First-principles data

N migration along the O–Si⁴⁺–O path in a-SiO2 (model A, around site 79, Si–O–Si angles 137° and 138°)
functional: HSE06 (VASP, on a learned potential's structure)
final-state energy relative to the initial state of the hop: -0.07 eV

O hopping along O-Si⁴⁺-O at a Si(001)/SiO2 interface, model B (around 16: Si-O-Si 143° and 152°) at +2.0% strain with charge +1
functional: r2SCAN (VASP, relaxed, arrangements: 5, cutoff ev: 600, force limit: 0.015)
final-state energy relative to the initial state of the hop: 0.170 eV

germanium migrating along Si(I)–Si(I)–O at the interface between (110)-oriented silicon and SiO2 (model D, entry 15 with Si–Si distance of 2.33 Å and Si–O–Si angle of 128°)
functional: HSE06 (CP2K, on a learned potential's structure, auxiliary basis: admm-tz2p)
final-state energy relative to the initial state of the hop: 0.870 eV

one Si atom moving along O-Si(IV)-NH (NH in place of O) at the interface between (001) silicon and SiO2 (model A, Si-O-Si angles of 144° and 155° around site 19)
functional: r2SCAN (VASP, relaxed, arrangements: 3)
final-state energy relative to the initial state of the hop: 0.750 eV

boron jump along Si(II)–Si(III)–O at the interface between Si(110) and SiO2 with a charge of +1 (model E, entry 42, Si–Si bond length 2.34 Å, Si–O–Si bond angle 141°)
functional: r2SCAN (VASP, relaxed, arrangements: 3)
final-state energy relative to the initial state of the hop: -0.260 eV

As migration along Si³⁺–O–Si⁴⁺ in a-SiO2 with an O vacancy (across bridge 4, Si–O–Si angle 119°, charge state +1)
functional: HSE06 (VASP, on relaxed structures, arrangements: 3)
final-state energy relative to the initial state of the hop: 0.870 eV

sulfur atom jumping along Si⁰–Si³⁺–O at a thick interface between (001) silicon and SiO2 (entry 22 of model H, 2.42 Å Si–Si bond, 142° Si–O–Si angle)
functional: HSE
final-state energy relative to the initial state of the hop: 2.74 eV

F hopping along Si⁰-Si²⁺-O at a Si(111)/SiO2 interface, model B (entry 45: Si-Si 2.32 Å, Si-O-Si 139°) with charge -1
functional: HSE
final-state energy relative to the initial state of the hop: -1.63 eV

elementary B diffusion step along the Si⁰–Ge–O linkage (substitutional Ge at the Si²⁺ position) at the interface between (001)-oriented silicon and SiO2, strained by -5.0% (structural model B, entry 32, with Si–Si of 2.38 Å and Si–O–Si of 143°)
functional: HSE
final-state energy relative to the initial state of the hop: 1.36 eV

H jump along Si(0)-Si(2+)-O in SiO2/Si(001) interface model A (entry 30, Si-Si bond length 2.39 Å, Si-O-Si bond angle 141°) with an applied strain of +1.0% and a net charge of +1
functional: HSE06 (VASP, on relaxed structures, arrangements: 3)
final-state energy relative to the initial state of the hop: 0.130 eV

Se atom diffusing along Si⁰–Si²⁺–O at the interface of SiO2 with (001)-oriented Si (model A, entry no. 30, Si–Si length 2.39 Å, Si–O–Si angle 141°)
functional: HSE06 (VASP, on relaxed structures, arrangements: 3)
final-state energy relative to the initial state of the hop: 0.960 eV

Si migration along the CH2–Si⁴⁺–O path (CH2 substituting for O) at the Si(001)/SiO2 interface (model B, around site 19, Si–O–Si angles 145° and 144°)
functional: HSE06 (VASP, on relaxed structures, arrangements: 3)
final-state energy relative to the initial state of the hop: 1.93 eV

model D of the Si(110)–SiO2 interface with one silicon atom migrating along the O–Si⁴⁺–O linkage around site 25 (Si–O–Si = 141° and 127°)
functional: HSE06 (CP2K, on a learned potential's structure, auxiliary basis: admm-tz2p)
final-state energy relative to the initial state of the hop: 0.870 eV

Te diffusing via O-Si⁴⁺-O in a-SiO2 (model C, site 38, Si-O-Si bond angles of 127° and 138°)
functional: HSE06 (VASP, on relaxed structures, arrangements: 3)
final-state energy relative to the initial state of the hop: -1.83 eV

Li hopping along Si⁰-Si²⁺-O at a Si(001)/SiO2 interface, model A (entry 10: Si-Si 2.37 Å, Si-O-Si 138°) at +6.0% strain
functional: HSE
final-state energy relative to the initial state of the hop: -0.600 eV
migration energy: 0.16 eV

O hopping along Si³⁺-AlH(for O)-Ge(for Si³⁺) at a Si(110)/SiO2 interface, model D (across 13: Si-O-Si 137°)
functional: HSE06 (CP2K, on relaxed structures, arrangements: 3, auxiliary basis: admm-tz2p)
final-state energy relative to the initial state of the hop: 1.73 eV

single silicon diffusion step across the O–Sn–O unit, with Sn in place of Si(IV), at the SiO2-on-Si(110) boundary (structural model D, around site 18, 130° and 127° Si–O–Si bridges)
functional: r2SCAN (CP2K, on a learned potential's structure, spin orbit: False)
final-state energy relative to the initial state of the hop: 0.250 eV

carbon diffusion along C(replacing Si³⁺)–C(replacing O)–C(replacing Si⁴⁺) across site 40 in model A of the Si(111)/SiO2 interface (Si–O–Si bond angle of 159°)
functional: HSE
final-state energy relative to the initial state of the hop: 0.000 eV
migration energy: 0.0100 eV

sulfur diffusion step along a linkage running from tin at the Si(I) position through selenium at the O position to germanium at the Si(IV) position at the interface between Si(111) and SiO2 (model C, across 20, 135° Si–O–Si angle)
functional: HSE
final-state energy relative to the initial state of the hop: -0.130 eV
migration energy: 0.26 eV

lead atom hopping via Si⁰–Ge–O, where germanium takes the place of Si³⁺, in model A of the +2.5%-strained Si(001)–SiO2 interface (entry no. 1, Si–Si distance 2.39 Å, Si–O–Si angle 118°)
functional: HSE06 (CP2K, on a learned potential's structure, auxiliary basis: admm-tz2p, spin orbit: False)
final-state energy relative to the initial state of the hop: -1.00 eV